* RbGe3As3 in Pnma, No. 62, hydrogen interstitial: r2SCAN+rVV10 with HSE06 band edges (remark: further charges may be stable) (+/-) CTL above the VBM 0.89 eV, (+/-) CTL below the CBM 0.33 eV
* NiZr2As2 in P63/mmc, No. 194, (0001)-oriented surface, terminated by half a plane of As, with Zr beneath: r²SCAN displacement of surface arsenic atoms away from the middle of the slab -0.01 Å